Calculated properties

Sb2S3 (space group P21/c), at 300 K / r²SCAN+rVV10 / lattice contribution to the thermal conductivity along a within one grain of size 100 nm: 1.5 W m-1 K-1 / lattice thermal conductivity along the b axis within a single 100 nm grain: 0.56 W m-1 K-1 / phonon thermal conductivity in the c direction inside one 100 nm grain: 2.1 W m-1 K-1